First-principles data

At the AM05 level, ordered Mg$_{0.5}$Zn$_{0.5}$Si$_{0.5}$Ge$_{0.5}$O$_{3}$ (R3) shows a mean electron mass of 0.33 m_e.

At the PET-OMat-S+D3(BJ) (machine-learned potential) level, a neutral Mg antisite on the Zn site in ordered Mg$_{0.5}$Zn$_{0.5}$Cl$_{2}$ (P2/m) (24-atom host supercell, chemical potentials taken from the elemental phases) shows a defect formation energy of -2.45 eV.

According to GGA-PBE, an ordered PtSi$_{0.5}$Ge$_{0.5}$(0 1 0) slab (Pmc2$_{1}$) (6.1 Å thick film) has a surface energy of 1.57 J/m2.

According to DFT-LDA, a MnCdTe$_{2}$(11$\bar{2}$0) slab (P$\bar{3}$m1) (8.1 Å thick film) has a net moment of 1.23 μB/atom.

According to GGA-PBE, ordered W$_{0.5}$Mo$_{0.5}$Si$_{2}$ (C2/m) has an elastic Debye temperature of 660.5 K.

At the optB88-vdW level, a ZnSiSb$_{2}$(11$\bar{2}$0) slab (R3m) (10.7 Å thick film) (remark: doubtful) shows a work function of 4.71 eV.

According to HSE03, a sheet of In8Se5S3 has an electron affinity of 4.30 eV.

At the GGA-PBEsol level, a rocksalt silver chloride(1 1 0) slab (15.4 Å thick film) shows a mean distance to the nearest neighbour of 2.661 Å, a distance between the film's outermost nuclei of 13.60 Å and a shortest distance between two atoms of 2.608 Å.

At the HSE06@PBE level, B$_{3}$PN$_{2}$ (Cmc2$_{1}$) shows a theoretical band gap of 4.11 eV.

According to r²SCAN, Si substituting for P in CaCuP (P63/mmc) (1 in 8) has a substitution energy of 1.63 eV.

At the DFT-LDA level, the (11-20) surface of AlBAs2 (R3m) (16.4 Å film) shows a theoretical band gap of 0.15 eV.

At the PET-OMat-S (machine-learned potential) level, ordered Sn$_{0.5}$Ge$_{0.5}$Se$_{0.5}$Te$_{0.5}$ (Cm) (remark: without LO-TO splitting) shows a top optical phonon of 161 cm-1.

At the GGA-PBE level, the neutral Se vacancy (site 2 of 3) in ordered MgSe$_{0.75}$Te$_{0.25}$ (P3m1) (32-atom host supercell, chemical potentials taken from the elemental phases) (remark: doubtful: it includes the strain energy of another functional's geometry) shows a defect formation energy of 3.87 eV.

At the DFT-LDA level, ordered Sn$_{0.5}$Si$_{0.5}$ (Pmma) shows a volume of 25.6 Å³/atom.

At the GGA-PBEsol level, Cu on the Zn site (site 1 of 2) in ordered Mg$_{0.5}$Zn$_{0.5}$O (P3m1) (1 out of 8) shows a net spin moment of the cell of 1.001 μB and a largest spin moment on one atom of 0.567 μB.

According to GGA-PBE, Cu on the Ni site (site 2 of 2) in Ni$_{2}$CoRuSi$_{8}$ (P2/m) (1 out of 4) has a lattice constant a of 6.767 Å, a lattice constant b of 3.866 Å, a lattice constant c of 6.747 Å, a mean distance from the doped site to its 8 nearest neighbours of 2.426 Å and a change in volume per atom of 1.366 %.

At the PBE+D3 level, a 2D sheet of BiSbSe$_{2}$Te (remark: doubtful: it includes the strain energy of another functional's geometry) shows an energy of mixing from Bi2Se2Te and Sb2Se2Te as such sheets of -1.643 meV/atom.

At the HSE06@PBE level, a CdCaS$_{2}$O$_{8}$(0 1 0) slab (Amm2) (3.5 Å thick film) shows an electron affinity of 3.53 eV.

At the GGA-PBEsol level, a WNb$_{2}$TaO$_{8}$(0 1 0) slab (Cmm2) (10.5 Å thick film) shows a theoretical band gap of 0.00 eV.

According to GGA-PBEsol, a NbTa$_{2}$C$_{3}$(0 0 1) slab (Immm) (4.7 Å thick film) has a mean distance to the nearest neighbour of 2.168 Å, a distance between the film's outermost nuclei of 3.175 Å and a shortest distance between two atoms of 2.112 Å.

At the GGA-PBEsol level, Sr on the K site in CdK$_{2}$Se$_{2}$O$_{6}$ (R$\bar{3}$m) (12.5% Sr-doped) shows a net spin moment of the cell of 0.999 μB and a largest spin moment on one atom of 0.287 μB.

At the GGA-PBEsol level, ordered AlAs$_{0.25}$P$_{0.75}$ (P$\bar{4}$3m) shows a Vickers hardness (empirical estimate) of 6.694 GPa, a longitudinal speed of sound in a polycrystal of 7.228 km/s, a transverse speed of sound in a polycrystal of 4.034 km/s and an elastic Debye temperature of 484.6 K.

At the GGA-PBEsol level, Nb4CN3 (Pm-3m) shows a bulk modulus of 332 GPa.

According to r²SCAN, a LaNaTe$_{2}$(10$\bar{1}$0) slab (R$\bar{3}$m) (7.9 Å thick film) has a surface energy of 0.69 J/m2.